{"compound": "Li3LaTe3", "space_group": "R-3, No. 148", "method": "r2SCAN+rVV10 shifted to the HSE06 gap", "zero-frequency electronic refractive index": 2.43, "ε_inf": 5.92, "n at 589 nm": 2.67, "optical anisotropy Δn in the long-wavelength limit": 0.027, "birefringence value (Δn) at λ = 589 nm": 0.042, "Abbe number": 6.8}
{"compound": "C26H24CoN10O4S4", "space_group": "P-1", "method": "r2SCAN+rVV10 shifted to the HSE06 gap", "computed excess of the optical onset over the energy gap [eV]": 0.05, "direct absorption onset at α = 10 μm⁻¹ [eV]": 4.10, "coefficient of direct absorption for 589 nm light [per μm]": 0.00, "photovoltaic efficiency limit of a 0.5 μm film from direct optical transitions [%]": 13.8}
{"compound": "Cu3Ag", "space_group": "P4/nmm, No. 129", "method": "r2SCAN meta-GGA", "ΔE_f [eV/atom]": 0.06}
{"compound": "Ag3Au2In2", "space_group": "C2/m", "method": "r2SCAN meta-GGA", "V_zz(In) [×10²¹ V/m²]": -3.19, "EFG asymmetry parameter η at the In site": 0.63, "unsigned quadrupole coupling constant (QCC) of In [MHz]": 59.6, "maximum indium nuclear quadrupole resonance (NQR) frequency [MHz]": 9.61}
{"compound": "NdCoIn5", "space_group": "P4/mmm, No. 123", "method": "r2SCAN meta-GGA", "inverse volume compressibility [GPa]": 69.1}
{"compound": "Cs2GaH5", "space_group": "I4mm, No. 107", "method": "r2SCAN meta-GGA", "mean atomic volume [Å³/atom]": 21.1}
{"compound": "Li4GaRuO6", "space_group": "C2, No. 5", "method": "r2SCAN meta-GGA", "mean atomic volume [Å³/atom]": 8.8}
{"compound": "BaLa2F8", "space_group": "C2/m, No. 12", "method": "HSE06 hybrid DFT", "computed electronic band gap [eV]": 9.10}
{"compound": "Ba2AlSnSe5", "space_group": "Cmc21", "method": "r2SCAN+rVV10", "mean atomic volume [Å³/atom]": 28.9}
{"compound": "Gd3ZnAlS7", "space_group": "P63", "method": "r2SCAN meta-GGA", "modulus of elasticity in shear [GPa]": 32.6, "Young's modulus [GPa]": 82.2, "Poisson's ratio": 0.26, "mass density [g cm⁻³]": 5.09, "inverse volume compressibility [GPa]": 57.1, "universal anisotropy": 0.27}
{"compound": "nickel gallium sulfide (NiGa2S4)", "space_group": "P-3m1, No. 164", "method": "r2SCAN+rVV10 shifted to the HSE06 gap", "zero-frequency electronic refractive index": 2.51, "ε_inf": 6.32, "n at 589 nm": 2.69, "optical anisotropy Δn in the long-wavelength limit": 0.067, "birefringence value (Δn) at λ = 589 nm": 0.047, "direct absorption onset at α = 1 μm⁻¹ [eV]": 2.64}
{"compound": "Rb4OCl", "space_group": "C2/c, No. 15", "method": "r2SCAN+rVV10", "minimum Rb–O interatomic distance [Å]": 2.71, "minimum Rb–Cl interatomic distance [Å]": 3.22}
{"compound": "CaAu4Bi4", "space_group": "I4/m, No. 87", "method": "r2SCAN+rVV10", "mean atomic volume [Å³/atom]": 26.3}
{"compound": "LiEuO2", "space_group": "Pnma, No. 62", "method": "r2SCAN meta-GGA", "mean net atomic charge of Li from Bader analysis [e]": 0.88, "mean net atomic charge of Eu from Bader analysis [e]": 2.02, "mean net atomic charge of O from Bader analysis [e]": -1.45}
{"compound": "MgPtZn4", "space_group": "P6/mmm", "method": "r2SCAN meta-GGA", "density of states at the Fermi energy including spin-orbit interaction [per eV per atom]": 0.23, "atomization energy per atom with SOC [eV/atom]": 2.45}
{"compound": "6H-BaCrO3", "space_group": "P63/mmc, No. 194", "method": "r2SCAN+U", "electronic density of states at the Fermi level N(E_F) [per eV per atom]": 0.20}
{"compound": "CeEr3S6", "space_group": "P21/m, No. 11", "method": "r2SCAN meta-GGA", "mean atomic volume [Å³/atom]": 23.3}
{"compound": "NaI2", "space_group": "C2/c, No. 15", "method": "r2SCAN+rVV10", "V_zz(Na) [×10²¹ V/m²]": 0.51, "EFG asymmetry parameter η at the Na site": 0.03, "unsigned quadrupole coupling constant (QCC) of Na [MHz]": 1.29, "maximum sodium nuclear quadrupole resonance (NQR) frequency [MHz]": 0.647, "V_zz(I) [×10²¹ V/m²]": 65.8, "EFG asymmetry parameter η at the I site": 0.05}
{"compound": "FeCo2Ni", "space_group": "Cmme", "method": "r2SCAN meta-GGA", "product of resistivity and electron mean free path along the least favourable axis [×10⁻¹⁶ Ω m²]": 9.92, "spin polarization P of the electric current [%]": 72}
{"compound": "Cr2CoNi", "space_group": "Pmmm", "method": "r2SCAN meta-GGA", "remark": "metallic, and in good metals electrons carry most of the heat", "bulk/shear modulus ratio": 1.43, "P-wave velocity V_P [km/s]": 5.55, "speed of sound (transverse waves) [km/s]": 3.34, "average sound velocity [km/s]": 3.69, "T_Debye [K]": 483, "lower limit of lattice thermal conductivity [W m⁻¹ K⁻¹]": 1.3}
{"compound": "Ir4InBi12", "space_group": "Im-3, No. 204", "method": "r2SCAN+rVV10", "mean atomic volume [Å³/atom]": 27.1}
{"compound": "Sr2FeCrAsO3", "space_group": "P4/nmm, No. 129", "method": "r2SCAN meta-GGA", "magnetic moment [μB per atom]": 0.00}
{"compound": "TlMgBr2Cl", "space_group": "P4/mmm, No. 123", "method": "HSE06 hybrid DFT", "computed electronic band gap [eV]": 4.37}
{"compound": "Nd2Br3", "space_group": "C2/m, No. 12", "method": "r2SCAN+rVV10", "energy offset between the first and second valence bands [eV]": 0.29}
{"compound": "AgCrTiS4", "space_group": "I212121, No. 24", "method": "r2SCAN meta-GGA", "second-order elastic constant C11 [GPa]": 124, "second-order elastic constant C12 [GPa]": 58.7, "second-order elastic constant C13 [GPa]": 69.4, "second-order elastic constant C22 [GPa]": 128, "second-order elastic constant C23 [GPa]": 74.7, "second-order elastic constant C33 [GPa]": 108}
{"compound": "Ru2WGa", "space_group": "P4/mmm, No. 123", "method": "r2SCAN meta-GGA", "computed band gap including spin-orbit coupling [eV]": 0.00}
{"compound": "Ba2InTiS5", "space_group": "Cmc21, No. 36", "method": "r2SCAN+rVV10 shifted to the HSE06 gap", "refractive index along the a axis at 589 nm": 2.52, "index of refraction along b at a wavelength of 589 nm": 2.39, "refractive index for 589 nm light polarised parallel to the c-axis": 2.37}
{"compound": "CaPdGa4", "space_group": "Cmcm, No. 63", "method": "r2SCAN meta-GGA", "unsigned quadrupole coupling constant (QCC) of Pd [MHz]": 35.9, "maximum palladium nuclear quadrupole resonance (NQR) frequency [MHz]": 9.93}
{"compound": "CaPd6Bi2", "space_group": "P-3m1, No. 164", "method": "r2SCAN meta-GGA", "bare intraband plasma frequency ħω_p [eV]": 4.97, "minimum unscreened plasma energy over polarizations [eV]": 4.33, "energy of the lowest plasmon mode [eV]": 11.04, "plasmonic figure of merit −ε′/ε″ at 633 nm": 0.40, "solar energy absorption of an opaque layer [%]": 39, "T_vis of a 10 nm film [%]": 32}
{"compound": "Sc3ZnIn2", "space_group": "P4/mmm, No. 123", "method": "r2SCAN meta-GGA", "magnetic moment [μB per atom]": 0.00}
{"compound": "AgAl5Se8", "space_group": "P-42m, No. 111", "method": "r2SCAN+rVV10", "mean net atomic charge of Ag from Bader analysis [e]": 0.32, "mean net atomic charge of Al from Bader analysis [e]": 2.21, "mean net atomic charge of Se from Bader analysis [e]": -1.42}
{"compound": "Rb2Sc2SnS6", "space_group": "C2/m, No. 12", "method": "r2SCAN+rVV10", "average volume of rubidium atoms by Bader partitioning [Å³]": 27.5, "average volume of scandium atoms by Bader partitioning [Å³]": 10.1, "average volume of tin atoms by Bader partitioning [Å³]": 14.4, "average volume of sulfur atoms by Bader partitioning [Å³]": 30.9}